CaMn(PO$_{4}$)$_{2}$ (C2/m) by r2SCAN+U, by a search for non-collinear orders → total magnetic moment allowing for noncollinear order 0.00 μB per formula unit
copper iron rhodium oxide CuFeRh$_{2}$O$_{5}$ (P6$_{3}$/mmc) by r2SCAN+U, by a search for non-collinear orders → total magnetic moment allowing for noncollinear order 0.00 μB per formula unit
Na2BaMn(PO4)2 (P-3m1) by r2SCAN+U, by a search for non-collinear orders → total magnetic moment allowing for noncollinear order 0.00 μB per formula unit
magnesium manganese oxide MgMn$_{3}$O$_{4}$ (P$\bar{4}$3m) by r2SCAN+U, by a search for non-collinear orders → total magnetic moment allowing for noncollinear order 0.00 μB per formula unit
strontium titanium vanadium oxide SrTi$_{4}$V$_{3}$O$_{12}$ (C2/m) by r2SCAN+U, by a search for non-collinear orders → total magnetic moment allowing for noncollinear order 0.36 μB per formula unit
iron ruthenium technetium oxide FeRuTcO$_{6}$ (C2) by r2SCAN+U, by a search for non-collinear orders → total magnetic moment allowing for noncollinear order 5.00 μB per formula unit
potassium iron molybdenum oxide KFe$_{3}$Mo$_{2}$O$_{11}$ (P321) by r2SCAN+U, by a search for non-collinear orders → total magnetic moment allowing for noncollinear order 0.00 μB per formula unit
copper iron scandium oxide CuFeSc$_{2}$O$_{5}$ (P$\bar{6}$m2) by r2SCAN+U+rVV10, by a search for non-collinear orders → total magnetic moment allowing for noncollinear order 0.00 μB per formula unit